Computed values

r²SCAN run on 4H-SiC, doped with 10^18.3 cm⁻³ Al, grown at 1600 °C with anion share 1 finished: log10 of the holes per cm³ = 17.67, acceptor level = 0.160 eV, supersaturation = -1.22 eV